vacancy (CN = 4 site) neighboring Sn (HfO₂ host, Δμ(O) = −3.9 eV) by r2SCAN (Freysoldt) => thermal ionisation energy of the first trapped electron 2.25 eV, E_opt of the first trapped electron 3.83 eV, effective correlation energy U -0.518 eV